We ran a collision-limit estimate on PBE0-D3(BJ) on the gas-phase reaction Cu(hfac)(NCMe) → Cu(hfac) + MeCN (NCMe: acetonitrile, hfac: hexafluoroacetylacetonato) (remark: not checked against measurements) and found that its log10 of an upper bound on the high-pressure rate constant in s⁻¹ at 200 °C is 1.6, its log10 of an upper bound on the high-pressure rate constant in s⁻¹ at 300 °C is 4.3 and its log10 of an upper bound on the high-pressure rate constant in s⁻¹ at 400 °C is 6.2.
We ran optB86b-vdW on r²SCAN geometries on Fe on Hf's site in HfN (Fm-3m) (remark: not checked against measurements) and found that its solution energy of Fe relative to bulk Fe and bulk Hf is 3.26 eV.
We ran DFT (r2SCAN) on an O atom (bonded to 2 Ga and 2 Zn; 2.65 Å from the defect) at interstitial H (charge -1; as H on metal; nearest metals Ga at 1.6 Å, Zn at 1.9 Å, Ga at 3.0 Å, Ga at 3.3 Å and Ga at 3.6 Å) in amorphous GaZnO_x (Ga/Zn = 2/1) (remark: not checked against measurements; a learned potential made the glass; usually not the lowest form at this charge; includes a lasting rearrangement of the glass; without the cell's charged background, about 0.2 eV higher per unit of positive charge; with the core hole its sign may differ) and found that its O 1s binding energy shift in the initial-state approximation, relative to the O mean in the pristine film is -0.02 eV and its O 1s binding energy shift in the initial-state approximation, relative to the same atom without the defect is 0.13 eV.
We ran r²SCAN on HSE06 geometries on a C vacancy adjacent to B substituting for C (V_C–B_C) in zinc-blende carborundum (3C polytype, charge 0, spin 1/2, about Cs symmetry, nucleus: Si with 2 C at 1.86 to 1.87 Å and 1 B at 1.92 Å, 3.0 Å from the atom with the most spin) (remark: the isotropic part lacks core polarization) and found that its ²⁹Si a_iso is -116 MHz and its b(²⁹Si) (A∥ = a + 2b) is -13.4 MHz.
We ran r²SCAN+rVV10 on the band of the O-H stretch of hydrogen-bonded OH bonded to Si (one mode per cell) at the reacting site before the step O-MoCl4* + BEt3 → O-MoEtCl3* + BEt2Cl (earlier: MoCl5 binds at O-H and loses Cl as HCl) on (101)-oriented alpha-cristobalite SiO2 with 4.9 Q3 Si-OH surface sites per nm² (A_cell = 1.6 nm²) and found that its ⟨d⟩ of the stretching bonds is 0.969 Å, its bond-projected interatomic force constant in Cartesian coordinates is 45.4 eV/Å² and its length of the H···Cl hydrogen bond is 2.28 Å.
We ran r²SCAN+rVV10 on Ru in an interstitial position (Ru_i) in Al2SbAs (P-4m2) (chemically ordered alloy) and found that its nearest-neighbour Ru–Al distance, charge state +2 is 2.68 Å, its nearest-neighbour Ru–Al distance, charge state +1 is 2.62 Å and its nearest-neighbour Ru–Al distance, charge state 0 is 2.62 Å.
When the band of the Mo-O stretch of O bonded to Mo (one mode per cell) at the reacting site after the step MoO2Cl2 → MoO2Cl* + Cl* on WO3(001) (monoclinic, clean surface) (A_cell = 1.1 nm²) is calculated with DFT (PBEsol) (remark: not checked against measurements; the product may have lower forms; rough, from few k-points), the in-plane IR intensity per cell (x + y) is 120 km/mol.
We ran ωB97X-D3(BJ) on the reactant complex of the gas-phase oxidative addition Rh(acac) + H2S → RhH(acac)(SH) (triplet; acac: acetylacetonate) (remark: a ground state's spin is unsure) and found that its entropy change from the isolated reactants at 298 K and 1 bar is -135.8 J/(mol K).
When a shorted FeCAP made of (001)-oriented Pca21 Hf0.5Zr0.5O2 and Mo(110) electrodes (8 cation planes thick, ordered alloy, bcc Mo strained to fit the film, abrupt single-domain model, polarization counted from cubic fluorite, with Ti in place of all the outermost cations at its top interface, polarized away from the top interface) is calculated with LDA on r²SCAN+rVV10 geometries (remark: not checked against measurements), the ΔΦ_Bn (top interface, vs. stoichiometric interface) is -0.29 eV.
We ran r²SCAN molecular dynamics on one impact of a neutral 50 eV Ar atom on Si(100)-(2×1), with one F on each dimer atom (incident along the normal, aimed at a point 0.1 Å from the middle of the widest gap between the top atoms, on a line that passes 1.89 Å from Si 1.2 Å below the top and 0.15 Å from Si 2.5 Å below the top, slab at 0 K, depths below the host's highest atom, negative above it) (remark: one trajectory, not a mean) and found that its instantaneous slab kinetic energy (t = 0.8 fs) is 0.00 eV, its instantaneous slab kinetic energy (t = 5 fs) is 0.00 eV, its instantaneous slab kinetic energy (t = 9.2 fs) is 0.00 eV, its instantaneous slab kinetic energy (t = 13.4 fs) is 0.00 eV, its instantaneous slab kinetic energy (t = 17.6 fs) is 0.01 eV and its instantaneous slab kinetic energy (t = 21.8 fs) is 0.03 eV.
We ran DD-PBE0 on HSE06 geometries on Cl substituting for O adjacent to Al substituting for Zr (Cl_O–Al_Zr) in m-zirconium(IV) oxide (charge +1, spin 1/2, on the O site with 3 Zr at a mean 2.09 Å, about C1 symmetry, nucleus: O with 3 Zr at 2.06 to 2.15 Å, 2.73 Å from the atom with the most spin) (remark: this charge is never the stable one) and found that its ¹⁷O hyperfine coupling (A_xx + A_yy + A_zz)/3 is -2.55 MHz, its ¹⁷O anisotropic HFCC A_aniso (A∥ = A_iso + 2A_aniso) is -3.88 MHz, its C_Q(¹⁷O) is -0.53 MHz and its Voronoi spin population of the atom is 0.020 electrons.
We ran LAK on r²SCAN geometries on an O atom (bonded to 2 In, 1 Ga and 1 Zn; 2.99 Å from the defect) at an O vacancy holding one H (charge -1; as H on metal; the missing O was bonded to 1 In, 1 Ga and 2 Zn; nearest metals In at 2.0 Å, Zn at 2.0 Å, Zn at 2.1 Å, Ga at 2.2 Å and Zn at 3.4 Å) in amorphous In-Ga-Zn oxide (In:Ga:Zn = 1:1:2) (remark: such values missed their lab check; a learned potential made the glass; metals trap two of the electrons, and in HSE06 such forms are almost never as stable as charge +1) and found that its NQCC C_Q for ¹⁷O is -1.91 MHz.
We ran HSE06 ΔSCF on r²SCAN geometries on a Zn atom (neighbours O at 1.92, 2.05 and 2.12 Å; H at 1.63 Å; nearest metal Zn at 2.95 Å; 1.63 Å from the defect) at an O vacancy holding one H (charge +1; as H on metal; the missing O was bonded to 4 Zn; nearest metals Zn at 1.8 Å, Zn at 1.9 Å, Zn at 2.6 Å, Zn at 2.7 Å and Zn at 3.1 Å) in amorphous GaZnO_x (Ga/Zn = 1/5) (remark: not checked against measurements; a learned potential made the glass; without the cell's charged background, about 0.2 eV higher per unit of positive charge) and found that its E_B(Zn 2p) − ⟨E_B(Zn 2p, defect-free film)⟩ is 0.81 eV.
We ran r²SCAN+rVV10 on a gain peak (mostly the umbrella of CH3 bonded to C) in the infrared difference spectrum (after less before, reacting groups only, field normal to the surface, 20 cm-1 line width) of the step Ge-H* + Hf(NEtMe)4 → Ge-NEtMe* + HfH(NEtMe)3 on H–Ge(100)(2×1) with one Ge–H bond per dimer atom (A_cell = 1.3 nm²) (remark: the product may have lower forms) and found that its band position (harmonic approximation) is 1384 cm^-1.
When a C atom (in CH3Cl2Si; bonded to 3 H and Si) of reacted SiMeCl3 (split into CH3Cl2Si (on Si and Ti) and Cl (on Ti)) on TiSi2(001) (Strukturbericht C54, clean surface) (surface coverage 0.64 nm⁻²) is calculated with r²SCAN+rVV10 (remark: the thin slab distorts; the surface is metastable, as it has a lower form; other products may be lower), the d(C–H) is 1.09 Å, the d(C–Si) is 1.86 Å and the height along the surface normal, measured from the adsorbate-free slab's topmost heavy atom is 4.1 Å.
When the reaction N(g) → N(surface) on otherwise bare NiSi(010) slab (Pnma, with b the smallest lattice parameter) carrying 3.5 N adatoms per nm² (A = 1.13 nm² per surface cell) is calculated with r²SCAN+rVV10 (remark: not checked against measurements; a rebuilt layer, which a real surface needn't reach; the starting surface has a lower form), the mean energy change of the reaction on going from zero to this coverage is -6.03 eV.